surface reaction SiClN(CH3)2_ads → N(CH3)2_ads + SiCl_ads on NiSi2(111), Si termination; r²SCAN+rVV10//rev-vdW-DF2 (remark: the same calculation in rev-vdW-DF2 missed its lab check); activation barrier relative to the adsorbed reactant 0.53 eV